formula  symmetry  method  result
Sr2Sb2S5  P21/c  r²SCAN+rVV10  mean Bader basin volume (Sr) 18.9 Å³; mean Bader basin volume (Sb) 26.6 Å³; mean Bader basin volume (S) 31.8 Å³
Y2NBr2Cl  C2/m  r²SCAN+rVV10  mean Bader basin volume (Y) 14.3 Å³; mean Bader basin volume (N) 18.0 Å³; mean Bader basin volume (Br) 34.3 Å³; mean Bader basin volume (Cl) 27.1 Å³
C12H18N2O3S  P-1  r²SCAN+rVV10  mean Bader basin volume (C) 9.4 Å³; mean Bader basin volume (H) 5.9 Å³; mean Bader basin volume (O) 18.1 Å³; mean Bader basin volume (N) 15.2 Å³; mean Bader basin volume (S) 5.6 Å³
SrCa2Cu  Cmcm  r2SCAN  mean Bader basin volume (Sr) 28.8 Å³; mean Bader basin volume (Ca) 29.5 Å³; mean Bader basin volume (Cu) 54.1 Å³